Calculated properties

With transition-state theory on rev-vdW-DF2, we obtain for a single hydrogen adatom on a bare RuO$_2$(110) surface (remark: the same calculation in r2SCAN+rVV10 missed its lab check on barriers) a hop frequency per pathway in the second easiest direction at 25 °C of 9.3e-22 s⁻¹, a hop frequency per pathway in the second easiest direction at 100 °C of 6.9e-15 s⁻¹, a hop frequency per pathway in the second easiest direction at 250 °C of 4.9e-07 s⁻¹ and a hop frequency per pathway in the second easiest direction at 400 °C of 0.011 s⁻¹. With transition-state theory on RPBE with rev-vdW-DF2's prefactor, we obtain for a single Ga adatom on bare cubic TaN(100), distorted (remark: the same calculation in r2SCAN+rVV10 missed its lab check on barriers; a soft, vacancy-free slab, unlike the real crystal) a hop frequency per pathway in the second easiest direction at 25 °C of 170000 s⁻¹, a hop frequency per pathway in the second easiest direction at 100 °C of 4.2e+06 s⁻¹, a hop frequency per pathway in the second easiest direction at 250 °C of 1.7e+08 s⁻¹ and a hop frequency per pathway in the second easiest direction at 400 °C of 1.3e+09 s⁻¹. With transition-state theory on RPBE with r2SCAN+rVV10's prefactor, we obtain for one Co adatom on the Cu(110) surface biaxially compressed by 1.5% (remark: not checked against measurements) a hop frequency per pathway in the second easiest direction at 25 °C of 1.3e-09 s⁻¹, a hop frequency per pathway in the second easiest direction at 100 °C of 2.8e-05 s⁻¹, a hop frequency per pathway in the second easiest direction at 250 °C of 2.4 s⁻¹ and a hop frequency per pathway in the second easiest direction at 400 °C of 1300 s⁻¹. With transition-state theory on r2SCAN+rVV10, we obtain for a single sodium atom on the (100) face of tungsten (remark: this method missed its lab check on barriers; the program warned about an electronic state; the slab's magnetism may be an artefact; only a scale, as the barrier is under 3 kT) a hop frequency per pathway in the second easiest direction at 250 °C of 1.2e+11 s⁻¹ and a hop frequency per pathway in the second easiest direction at 400 °C of 2.3e+11 s⁻¹. Calculations on a single tantalum atom on the (110) face of iridium with transition-state theory on PBEsol (remark: the same calculation in r2SCAN+rVV10 missed its lab check on barriers) yield a hop frequency per pathway in the second easiest direction at 25 °C of 1.6e-25 s⁻¹, a hop frequency per pathway in the second easiest direction at 100 °C of 4.4e-18 s⁻¹, a hop frequency per pathway in the second easiest direction at 250 °C of 1.3e-09 s⁻¹ and a hop frequency per pathway in the second easiest direction at 400 °C of 6.4e-05 s⁻¹. With transition-state theory on PBEsol, we obtain for a single Cl adatom on Mo(100) (remark: the same calculation in r2SCAN+rVV10 missed its lab check on barriers) a hop frequency per pathway in the second easiest direction at 25 °C of 3.1e+09 s⁻¹, a hop frequency per pathway in the second easiest direction at 100 °C of 1.2e+10 s⁻¹, a hop frequency per pathway in the second easiest direction at 250 °C of 5.9e+10 s⁻¹ and a hop frequency per pathway in the second easiest direction at 400 °C of 1.4e+11 s⁻¹. With transition-state theory on r2SCAN+rVV10, we obtain for a single Os adatom on bare AlN(10-10) (remark: this method missed its lab check on barriers; assumes that the spin changes freely along the path; functionals disagree on its spin) a hop frequency per pathway in the second easiest direction at 25 °C of 9.8e-10 s⁻¹, a hop frequency per pathway in the second easiest direction at 100 °C of 2.4e-05 s⁻¹, a hop frequency per pathway in the second easiest direction at 250 °C of 2.5 s⁻¹ and a hop frequency per pathway in the second easiest direction at 400 °C of 1500 s⁻¹. With transition-state theory on HSE06//r2SCAN+rVV10 with r2SCAN+rVV10's prefactor, we obtain for an isolated In adatom on the clean p(2×2) buckled-dimer Si(100) surface (remark: the same calculation in r2SCAN+rVV10 missed its lab check on barriers; may depend on the cell and k-mesh) a hop frequency per pathway in the second easiest direction at 25 °C of 1.6e+07 s⁻¹, a hop frequency per pathway in the second easiest direction at 100 °C of 1.8e+08 s⁻¹, a hop frequency per pathway in the second easiest direction at 250 °C of 2.8e+09 s⁻¹ and a hop frequency per pathway in the second easiest direction at 400 °C of 1.3e+10 s⁻¹.